Relaxed structures from a DFT study of the recoil ejection of O from the surface of initially bare Al(110), then modified (added O: 8.9 per nm²)

They can include metastable forms, forms that only their symmetry keeps from distorting, and reference structures, such as a clean host or a free molecule. Many lattices were held, and may come from another functional. Learned potentials proposed many of the starting structures, and made any amorphous part.

A slab (64 Al and 8 O atoms), relaxed in PBEsol with the first 24 atoms held:
72
Lattice="11.281 0 0 0 7.9769 0 0 0 26" pbc="T T F"
Al 1.41 1.994 2
Al 4.23 1.994 2
Al 7.051 1.994 2
Al 9.871 1.994 2
Al 1.41 5.983 2
Al 4.23 5.983 2
Al 7.051 5.983 2
Al 9.871 5.983 2
Al 0 0 3.41
Al 2.82 0 3.41
Al 5.641 0 3.41
Al 8.461 0 3.41
Al 0 3.988 3.41
Al 2.82 3.988 3.41
Al 5.641 3.988 3.41
Al 8.461 3.988 3.41
Al 1.41 1.994 4.82
Al 4.23 1.994 4.82
Al 7.051 1.994 4.82
Al 9.871 1.994 4.82
Al 1.41 5.983 4.82
Al 4.23 5.983 4.82
Al 7.051 5.983 4.82
Al 9.871 5.983 4.82
Al 0.005 3.995 6.256
Al 2.825 3.991 6.29
Al 5.623 4.021 6.282
Al 8.464 4.005 6.284
Al 0.004 7.958 6.28
Al 2.827 7.968 6.31
Al 5.642 7.964 6.308
Al 8.471 7.96 6.269
Al 1.435 1.97 7.726
Al 7.035 2.006 7.682
Al 9.892 1.991 7.67
Al 4.259 1.972 7.751
Al 1.439 5.996 7.774
Al 4.266 6.009 7.821
Al 7.039 5.975 7.833
Al 9.844 5.983 7.796
Al 8.354 0.004 9.113
Al 0.006 4.043 9.112
Al 5.649 4.022 9.202
Al 8.427 4.001 9.22
Al 2.869 4.07 9.185
Al 0.008 7.88 9.184
Al 2.937 7.935 9.25
Al 5.656 7.282 9.905
Al 6.926 1.874 10.427
Al 9.924 1.9 10.355
Al 1.386 1.996 10.435
Al 4.271 1.982 10.534
Al 9.849 5.954 10.801
Al 1.511 6.078 10.885
O 5.662 6.407 11.483
Al 8.499 3.492 11.933
Al 2.674 3.83 11.874
Al 11.247 3.852 11.888
Al 0.046 0.233 12.009
Al 2.705 0.339 12.026
O 8.618 6.596 11.969
Al 8.516 0.458 12.167
O 7.276 4.389 12.836
Al 4.394 6.227 12.79
Al 7.019 6.227 12.753
O 3.975 4.475 12.892
Al 5.559 1.05 13.128
O 7.059 0.073 13.209
O 4.06 7.953 13.2
Al 5.646 4.046 13.598
O 5.701 5.817 13.994
O 5.56 2.434 14.126

A slab (64 Al and 8 O atoms), relaxed in RPBE with the first 24 atoms held:
72
Lattice="11.281 0 0 0 7.9769 0 0 0 26" pbc="T T F"
Al 1.41 1.994 2
Al 4.23 1.994 2
Al 7.051 1.994 2
Al 9.871 1.994 2
Al 1.41 5.983 2
Al 4.23 5.983 2
Al 7.051 5.983 2
Al 9.871 5.983 2
Al 0 0 3.41
Al 2.82 0 3.41
Al 5.641 0 3.41
Al 8.461 0 3.41
Al 0 3.988 3.41
Al 2.82 3.988 3.41
Al 5.641 3.988 3.41
Al 8.461 3.988 3.41
Al 1.41 1.994 4.82
Al 4.23 1.994 4.82
Al 7.051 1.994 4.82
Al 9.871 1.994 4.82
Al 1.41 5.983 4.82
Al 4.23 5.983 4.82
Al 7.051 5.983 4.82
Al 9.871 5.983 4.82
Al 0.009 3.991 6.294
Al 2.832 3.986 6.329
Al 5.623 4.019 6.308
Al 8.461 4.001 6.318
Al 0.008 7.96 6.318
Al 2.834 7.974 6.346
Al 5.64 7.963 6.337
Al 8.469 7.962 6.298
Al 7.044 2 7.739
Al 9.89 1.991 7.723
Al 1.436 1.974 7.793
Al 4.251 1.967 7.825
Al 1.44 5.994 7.816
Al 9.851 5.975 7.834
Al 4.267 6.014 7.879
Al 7.027 5.972 7.893
Al 0.013 4.054 9.204
Al 8.356 7.959 9.182
Al 5.651 3.995 9.254
Al 8.426 4.013 9.331
Al 2.875 4.088 9.297
Al 0.017 7.864 9.277
Al 2.94 7.93 9.35
Al 5.646 7.232 10.051
Al 9.913 1.898 10.419
Al 6.953 1.856 10.533
Al 1.4 2.001 10.523
Al 4.289 1.981 10.662
Al 9.843 5.969 10.926
Al 1.509 6.095 11.047
O 5.654 6.402 11.674
Al 2.679 3.833 12.026
Al 11.245 3.837 12.013
Al 8.507 3.45 12.122
O 8.629 6.605 12.141
Al 0.047 0.289 12.159
Al 2.714 0.353 12.181
Al 8.545 0.485 12.378
Al 7.029 6.222 12.947
O 7.283 4.365 13.042
Al 4.38 6.224 13
O 3.953 4.458 13.119
O 7.077 0.084 13.434
Al 5.558 1.048 13.412
O 4.037 7.964 13.426
Al 5.647 4.042 13.846
O 5.705 5.823 14.225
O 5.563 2.435 14.425
